DFT results

With DFT-PBE, we obtain for rocksalt HfN ((001)-plane biaxial strain: +0.75%) a lowest zone-center optical phonon frequency (negative if imaginary) of 457.7 cm-1.
Calculations on Na5PH2 in P4/mmm with PBE+D3 (remark: doubtful) yield a hole effective mass (harmonic mean over directions) of 0.525 m_e.